First-principles data

2H-AuAlO2 by MACE-MPA-0 (machine-learned potential) => volume per atom 11.4 Å^3/atom
CaLaGa4 [F-43m] by HSE12 => volume per atom 21.3 Å^3/atom